Calculated properties

alpha-quartz silica in P3$_2$21, Cu$_{\mathrm{i}}$-C$_{\mathrm{O}}$ pair, C1 geometry, q = 0 by r2SCAN → mean separation of the defect's carbon atom from 2 neighbouring silicon atoms 1.759 angstrom, net spin magnetic moment 1 μ_B
diamond cubic silicon, C$_{\mathrm{i}}$-As$_{\mathrm{Si}}$ pair, defect charge -1, Cs point symmetry by HSE06 at r²SCAN's lattice → ⟨d(C–Si)⟩ (defect C, 2 neighbors, 64-site cell, 1 k-point) 1.804 angstrom